Simulation summary

[r2SCAN] CrPd12Pt3 (P4/mmm, no. 123): Cr 3d projected DOS at the Fermi level (states/eV per Cr atom) = 1.50, Pd 4d projected DOS at the Fermi level (states/eV per Pd atom) = 1.21, Pt 5d projected DOS at the Fermi level (states/eV per Pt atom) = 1.41
[r2SCAN] ScZr3O (Pm-3m): Sc 3d projected DOS at the Fermi level (states/eV per Sc atom) = 1.22, Zr 4d projected DOS at the Fermi level (states/eV per Zr atom) = 0.99, O 2p projected DOS at the Fermi level (states/eV per O atom) = 0.071
[r2SCAN] LaCoGa2 (Cmcm, no. 63): La 5d projected DOS at the Fermi level (states/eV per La atom) = 0.62, La 4f projected DOS at the Fermi level (states/eV per La atom) = 0.068, Co 3d projected DOS at the Fermi level (states/eV per Co atom) = 0.74, Ga 4s projected DOS at the Fermi level (states/eV per Ga atom) = 0.046, Ga 4p projected DOS at the Fermi level (states/eV per Ga atom) = 0.32
[r2SCAN] Y2PdAu8 (Immm, no. 71): Y 4d projected DOS at the Fermi level (states/eV per Y atom) = 0.69, Pd 4d projected DOS at the Fermi level (states/eV per Pd atom) = 0.39, Au 5d projected DOS at the Fermi level (states/eV per Au atom) = 0.070
[r2SCAN] TaNb2Ga2 (P4/mbm, no. 127): Ta 5d projected DOS at the Fermi level (states/eV per Ta atom) = 0.43, Nb 4d projected DOS at the Fermi level (states/eV per Nb atom) = 0.54, Ga 4s projected DOS at the Fermi level (states/eV per Ga atom) = 0.004, Ga 4p projected DOS at the Fermi level (states/eV per Ga atom) = 0.076
[r2SCAN] Y4Ag3Au (P4/mmm, no. 123): Y 4d projected DOS at the Fermi level (states/eV per Y atom) = 0.73, Ag 4d projected DOS at the Fermi level (states/eV per Ag atom) = 0.055, Au 5d projected DOS at the Fermi level (states/eV per Au atom) = 0.068
[r²SCAN+rVV10] Ba2Sc2Bi2As (I4/mmm, no. 139): Ba 5d projected DOS at the Fermi level (states/eV per Ba atom) = 1.11, Sc 3d projected DOS at the Fermi level (states/eV per Sc atom) = 1.58, Bi 6s projected DOS at the Fermi level (states/eV per Bi atom) = 0.012, Bi 6p projected DOS at the Fermi level (states/eV per Bi atom) = 0.083, As 4s projected DOS at the Fermi level (states/eV per As atom) = 0.004, As 4p projected DOS at the Fermi level (states/eV per As atom) = 0.090
[r²SCAN+rVV10] Ba8AgO2 (C2/c): Ba 5d projected DOS at the Fermi level (states/eV per Ba atom) = 0.82, Ag 4d projected DOS at the Fermi level (states/eV per Ag atom) = 0.024, O 2p projected DOS at the Fermi level (states/eV per O atom) = 0.069
[r2SCAN] ScZr2Pd (I4/mmm, no. 139): Sc 3d projected DOS at the Fermi level (states/eV per Sc atom) = 0.93, Zr 4d projected DOS at the Fermi level (states/eV per Zr atom) = 1.20, Pd 4d projected DOS at the Fermi level (states/eV per Pd atom) = 0.19
[r2SCAN] Ag2GaAl (Pmm2, no. 25): Ag 4d projected DOS at the Fermi level (states/eV per Ag atom) = 0.050, Ga 4s projected DOS at the Fermi level (states/eV per Ga atom) = 0.11, Ga 4p projected DOS at the Fermi level (states/eV per Ga atom) = 0.29, Al 3p projected DOS at the Fermi level (states/eV per Al atom) = 0.25
[r²SCAN+rVV10] BaLaTe4 (C2/m, no. 12): Ba 5d projected DOS at the Fermi level (states/eV per Ba atom) = 0.075, La 5d projected DOS at the Fermi level (states/eV per La atom) = 0.093, La 4f projected DOS at the Fermi level (states/eV per La atom) = 0.057, Te 5s projected DOS at the Fermi level (states/eV per Te atom) = 0.012, Te 5p projected DOS at the Fermi level (states/eV per Te atom) = 0.46
[r2SCAN] Sc4Mg3Sn (R-3m): Sc 3d projected DOS at the Fermi level (states/eV per Sc atom) = 1.10, Sn 5s projected DOS at the Fermi level (states/eV per Sn atom) = 0.003, Sn 5p projected DOS at the Fermi level (states/eV per Sn atom) = 0.079
[r2SCAN] Ti2FeRhSb2 (R3m): Ti 3d projected DOS at the Fermi level (states/eV per Ti atom) = 0.41, Fe 3d projected DOS at the Fermi level (states/eV per Fe atom) = 0.79, Rh 4d projected DOS at the Fermi level (states/eV per Rh atom) = 0.077, Sb 5s projected DOS at the Fermi level (states/eV per Sb atom) = 0.005, Sb 5p projected DOS at the Fermi level (states/eV per Sb atom) = 0.089
[r2SCAN] Ba3Ce2UN6 (C2/m, no. 12): Ba 5d projected DOS at the Fermi level (states/eV per Ba atom) = 0.62, Ce 5d projected DOS at the Fermi level (states/eV per Ce atom) = 0.15, Ce 4f projected DOS at the Fermi level (states/eV per Ce atom) = 0.87, U 6d projected DOS at the Fermi level (states/eV per U atom) = 0.058, U 5f projected DOS at the Fermi level (states/eV per U atom) = 0.54, N 2p projected DOS at the Fermi level (states/eV per N atom) = 0.015
[r²SCAN+rVV10] Sr4ZnGa (P4/mmm, no. 123): Sr 4d projected DOS at the Fermi level (states/eV per Sr atom) = 0.55, Zn 3d projected DOS at the Fermi level (states/eV per Zn atom) = 0.005, Ga 4s projected DOS at the Fermi level (states/eV per Ga atom) = 0.039, Ga 4p projected DOS at the Fermi level (states/eV per Ga atom) = 0.64
[r2SCAN] CoNiRh (Imm2, no. 44): Co 3d projected DOS at the Fermi level (states/eV per Co atom) = 0.97, Ni 3d projected DOS at the Fermi level (states/eV per Ni atom) = 1.03, Rh 4d projected DOS at the Fermi level (states/eV per Rh atom) = 0.66